| Formula | Space group | Case | Method | Remark | Result |
|---|---|---|---|---|---|
| VSi₂ | P6₂22 | interstitial O (Oᵢ) diffusion, along the fastest axis, parallel to the (001) plane, H₂O and H₂ partial pressures of 1 bar each, dilute-solution approximation, compound formation neglected | RPBE + harmonic transition-state theory on rescaled r²SCAN geometries and vibrations | not checked against measurements; a lower path may have been missed | common logarithm of the permeability coefficient in atoms per metre per second at 100 °C -21.7; common logarithm of the permeability coefficient in atoms per metre per second at 400 °C -3.3; common logarithm of the permeability coefficient in atoms per metre per second at 800 °C 5.5 |
| Re | P63/mmc | F migration by the interstitial mechanism, in the fastest direction, along [001], under 1 bar each of HF and H2, as if the solution stayed dilute and no compound formed | r²SCAN+rVV10 + harmonic transition-state theory on rescaled r²SCAN geometries and vibrations | not checked against measurements; reaching this path from the most stable site may cost more | common logarithm of the permeability coefficient in atoms per metre per second at 100 °C -56.3; common logarithm of the permeability coefficient in atoms per metre per second at 400 °C -23.5; common logarithm of the permeability coefficient in atoms per metre per second at 800 °C -8.3 |
| Mo₃Al | Pm3̄n | interstitial B (Bᵢ) diffusion, p(B₂H₆) = p(H₂) = 1 bar, assuming a dilute solution and no compound formation | r²SCAN + harmonic transition-state theory | not checked against measurements | common logarithm of the permeability coefficient in atoms per metre per second at 100 °C -12.6; common logarithm of the permeability coefficient in atoms per metre per second at 400 °C 5.4; common logarithm of the permeability coefficient in atoms per metre per second at 800 °C 13.8 |
| Ni₂Si | Pnma | interstitial P (Pᵢ) diffusion, in its stable configuration P displaces Si and occupies its site, along [010], where diffusion is fastest, P2 pressure of 1 bar, dilute limit assumed, compound formation neglected | r²SCAN + harmonic transition-state theory | not checked against measurements; the lowest interstitial has a host atom off its site, which may take a high barrier to reach; in the undisturbed crystal it would dissolve less, bind to vacancies more strongly and perhaps move faster; the small cell strains the saddle, raising its energy; reaching this path from the most stable site may cost more | common logarithm of the permeability coefficient in atoms per metre per second at 100 °C -26.0; common logarithm of the permeability coefficient in atoms per metre per second at 400 °C -6.6; common logarithm of the permeability coefficient in atoms per metre per second at 800 °C 2.5 |
| W₂C | P3̄1m | interstitial Cl (Clᵢ) diffusion, parallel to the (001) plane, where diffusion is fastest, p(Cl₂) = 1 bar, dilute limit, compound formation neglected | RPBE + harmonic transition-state theory on rescaled r²SCAN geometries and vibrations | not checked against measurements; reaching this path from the most stable site may cost more | common logarithm of the permeability coefficient in atoms per metre per second at 100 °C -75.4; common logarithm of the permeability coefficient in atoms per metre per second at 400 °C -34.2; common logarithm of the permeability coefficient in atoms per metre per second at 800 °C -15.1 |
| OsAl | Pm-3m | He migration by the interstitial mechanism, under 1 bar of He, as if the solution stayed dilute and no compound formed | r²SCAN + harmonic transition-state theory | not checked against measurements | common logarithm of the permeability coefficient in atoms per metre per second at 100 °C -60.4; common logarithm of the permeability coefficient in atoms per metre per second at 400 °C -26.1; common logarithm of the permeability coefficient in atoms per metre per second at 800 °C -10.2 |
| NiSi | Pnma | interstitial C (Cᵢ) diffusion, ∥ [100] (fastest axis), P_CH₄ = P_H₂ = 1 bar, dilute behavior assumed, formation of compound phases excluded | r²SCAN+rVV10 + harmonic transition-state theory on rescaled r²SCAN geometries and vibrations | not checked against measurements; one hop wasn't confirmed by a DFT saddle, so a barrier may be higher; reaching this path from the most stable site may cost more | common logarithm of the permeability coefficient in atoms per metre per second at 100 °C -39.7; common logarithm of the permeability coefficient in atoms per metre per second at 400 °C -9.6; common logarithm of the permeability coefficient in atoms per metre per second at 800 °C 4.6 |
| NbAl3 | I4/mmm | N migration by the interstitial mechanism, in the fastest direction, within the (001) plane, under 1 bar of N2, as if the solution stayed dilute and no compound formed | r²SCAN+rVV10 + harmonic transition-state theory on rescaled r²SCAN geometries and vibrations | not checked against measurements | common logarithm of the permeability coefficient in atoms per metre per second at 100 °C -6.6; common logarithm of the permeability coefficient in atoms per metre per second at 400 °C 4.4; common logarithm of the permeability coefficient in atoms per metre per second at 800 °C 9.6 |
| Mo₃Si | Pm3̄n | interstitial Ar (Arᵢ) diffusion, exposed to argon at 1 bar, assuming the solute remains dilute and no compound precipitates | PBEsol + harmonic transition-state theory on rescaled r²SCAN geometries and vibrations | not checked against measurements; the small cell strains the interstitial, raising its energy | common logarithm of the permeability coefficient in atoms per metre per second at 100 °C -167.3; common logarithm of the permeability coefficient in atoms per metre per second at 400 °C -86.1; common logarithm of the permeability coefficient in atoms per metre per second at 800 °C -48.4 |
| Mo₂C | Pbcn | interstitial B (Bᵢ) diffusion, ∥ [001] (fastest axis), P_B₂H₆ = P_H₂ = 1 bar, dilute behavior assumed, formation of compound phases excluded | RPBE + harmonic transition-state theory on rescaled r²SCAN geometries and vibrations | not checked against measurements; one saddle of the network is mostly a move of host atoms, with an assumed prefactor | common logarithm of the permeability coefficient in atoms per metre per second at 100 °C -9.8 |
| RhSi | Pnma | interstitial I (Iᵢ) diffusion, I on the Si site with that atom kicked out in the ground state, along the fastest diffusion direction, [010], HI and H₂ at 1 bar each, assuming a dilute solution and no compound formation | RPBE + harmonic transition-state theory on rescaled r²SCAN geometries and vibrations | not checked against measurements; the lowest interstitial has a host atom off its site, which may take a high barrier to reach; the small cell strains the interstitial, raising its energy; the small cell strains the saddle, raising its energy; one saddle of the network is mostly a move of host atoms, with an assumed prefactor; a lower path may have been missed | common logarithm of the permeability coefficient in atoms per metre per second at 100 °C -100.0; common logarithm of the permeability coefficient in atoms per metre per second at 400 °C -47.9; common logarithm of the permeability coefficient in atoms per metre per second at 800 °C -23.7 |
| Ni₃Si | Pm3̄m | interstitial P (Pᵢ) diffusion, migrating phosphorus ejects and replaces a lattice nickel atom, exposed to PH₃ and H₂ at 1 bar each, for a hypothetical dilute solution that forms no compound | r²SCAN + harmonic transition-state theory | not checked against measurements; the small cell strains the interstitial, raising its energy; the small cell strains the saddle, raising its energy; one saddle of the network is mostly a move of host atoms, with an assumed prefactor; one hop wasn't confirmed by a DFT saddle, so a barrier may be higher | common logarithm of the permeability coefficient in atoms per metre per second at 100 °C -23.6; common logarithm of the permeability coefficient in atoms per metre per second at 400 °C -2.8; common logarithm of the permeability coefficient in atoms per metre per second at 800 °C 6.9 |
| NbC | Fm-3m | Cl migration by the interstitial mechanism, at rest Cl takes a site of C and pushes that atom out, under 1 bar of Cl2, as if the solution stayed dilute and no compound formed | r²SCAN + harmonic transition-state theory | not checked against measurements; the defect's cell may have distorted, which slightly raises its energy; the small cell strains the interstitial, raising its energy; the small cell strains the saddle, raising its energy; a lower path may have been missed; reaching this path from the most stable site may cost more | common logarithm of the permeability coefficient in atoms per metre per second at 100 °C -129.1; common logarithm of the permeability coefficient in atoms per metre per second at 400 °C -63.8; common logarithm of the permeability coefficient in atoms per metre per second at 800 °C -33.4 |
| NbSi2 | P6222 | P migration by the interstitial mechanism, on the way P takes a site of Si and pushes that atom out, in the fastest direction, along [001], under 1 bar each of PH3 and H2, as if the solution stayed dilute and no compound formed | r²SCAN + harmonic transition-state theory | not checked against measurements; one saddle of the network is mostly a move of host atoms, with an assumed prefactor | common logarithm of the permeability coefficient in atoms per metre per second at 100 °C -28.0; common logarithm of the permeability coefficient in atoms per metre per second at 400 °C -5.6; common logarithm of the permeability coefficient in atoms per metre per second at 800 °C 5.0 |